Compound & Symmetry & Case & Theory & Result & observed \\
\hline
lanthanum copper oxysulfide (LaCuOS) & #129 & - & DFT-HSE06 & theoretical band gap 3.0 eV & band gap 3.1 eV (ZrCuSiAs type) \\
WTi5C3N3 & P4mm & - & DFT (LDA) & formation energy -1.4 eV/atom & - \\
Cd4Zn2Se3STe2 & #5 & - & DFT-HSE06 & formation energy -0.7 eV/atom & - \\
VRuPtAu & Pmmm & - & DFT-PBEsol & lowest optical phonon at the zone centre (negative if imaginary) 28.02 cm⁻¹ & - \\
A15 V3Ir & - & +3.6% biaxial strain parallel to (111), zero out-of-plane strain & PET-OMAD-S (machine-learned potential) & lowest optical phonon at the zone centre (negative if imaginary) 120.8 cm⁻¹ & - \\
Nb3Mo3RuIr & #25 & - & DFT-PBEsol & density of states within about 0.2 eV of the Fermi level 0.968 states/eV per atom; shear modulus (Hill average) 105.6 GPa; Young's modulus (Hill average) 279.5 GPa; Poisson's ratio (Hill average) 0.323; longitudinal speed of sound in a polycrystal 5.983 km/s; transverse speed of sound in a polycrystal 3.058 km/s & - \\
PtAu & #129 & superlattice with 4/4 periodicity & DFT-PBEsol & volume 16 Å³/atom & - \\
TaNi & #123 & - & DFT-HSE06 & formation energy -0.1 eV/atom & - \\